Calculated properties

## F-covered amorphous SiO2 (4.1 F atoms/nm²), ligand transfer F* + SiCl3(CH3) → Cl* + SiFCl2(CH3), which hands Cl to a top Si atom (originally bonded to 3 O and 1 F), in-plane supercell area: 1.45 nm2
ωB97M-V//r2SCAN+rVV10 with a CCSD(T) cluster correction results
remark: not checked against measurements; one patch of a glass that a learned potential made; the surface is metastable, as it has a lower form
energy of adsorption before the reaction step (negative if bound): -0.53 eV
reaction energy from the separated reactants to the separated products: 0.07 eV
energy change from the separated reactants to the products as adsorbed, desorption not included: -0.23 eV
desorption energy of the product molecule: 0.30 eV